intermetallic Nb2WZn [P4/mmm]
functional: DFT-HSE06
c13: 134.3 GPa
c33: 249.3 GPa
c44: 84.48 GPa
ν (Hill average): 0.306
longitudinal sound speed in the polycrystalline material: 5.269 km s⁻¹
vt (polycrystal): 2.784 km s⁻¹

intermetallic V3Cu2 [I4/mmm]
functional: r2SCAN+D3(BJ)
volume per atom: 12.3 A^3/atom

silver bismuth oxide (AgBiO2) [R-3m]
functional: DFT-r2SCAN
remark: without LO-TO splitting
ω_max(Γ): 551 cm⁻¹

Cs2SeI4 [I4/mmm]
functional: DFT-PBEsol
remark: without LO-TO splitting
ω_max(Γ): 152 cm⁻¹

intermetallic CoCuAl2 [Pmc21]
functional: PET-OMat-S (machine-learned potential)
frequency of the lowest Γ-point optical mode (negative values denote imaginary frequencies): 84.10 cm⁻¹

intermetallic Zr2MoAu [Fm-3m], +3% (001) biaxial strain, out-of-plane dimension fixed
functional: DFT-HSE06
frequency of the lowest Γ-point optical mode (negative values denote imaginary frequencies): 108.6 cm⁻¹

calcium magnesium oxide (CaMgO2) [P4/nmm]
functional: DFT-PBEsol
calculated bandgap: 2.74 eV

KAuSe2O8 [P-1]
functional: DFT-r2SCAN
remark: doubtful: the cell's symmetry or starting geometry may have kept it from a lower structure
mean high-frequency relative permittivity: 2.937